Task: estimate the r2SCAN-D4//ωB97X-D3(BJ) result for the gas-phase ligand exchange Ir(Me-amd)(CO)2 + AlH3 → IrH(CO)2 + AlH2(Me-amd) (Me-amd: N,N'-dimethylacetamidinate) (remark: not checked against measurements; one step's saddle wasn't found in DFT; part of the path wasn't followed, so the barrier may be higher).
Answer: 298 K enthalpy of the transition structure for elementary step 1 of 2 on the singlet PES relative to infinitely separated reactants -108.4 kJ/mol

Q: What does r2SCAN-D4//ωB97X-D3(BJ) give for the gas-phase ligand exchange SnCl2 + SiF4 → SnClF + SiClF3 (remark: not checked against measurements)?
A: The 298 K enthalpy of the transition structure for elementary step 1 of 2 on the singlet PES relative to infinitely separated reactants is 45.6 kJ/mol.

Task: estimate the r2SCAN-D4//ωB97X-D3(BJ) result for the gas-phase ligand exchange Ni(EtCp)2 + AlCl3 → Ni(EtCp)Cl + Al(EtCp)Cl2 (remark: not checked against measurements).
Answer: H(TS) − H(separated reactants) at 298 K for triplet step 1 of 2 -40.4 kJ/mol

Task: estimate the PW6B95-D3(BJ)//ωB97X-D3(BJ) result for the gas-phase ligand exchange Rh(acac)(cod) + BCl₃ → Rh(cod)Cl + BCl₂OC(CH₃)(CHC(CH₃)(O)) (acac: acetylacetonate, cod: 1,5-cyclooctadiene) (remark: not checked against measurements).
Answer: 298 K enthalpy of the transition structure for elementary step 1 of 2 on the singlet PES relative to infinitely separated reactants -7.9 kJ/mol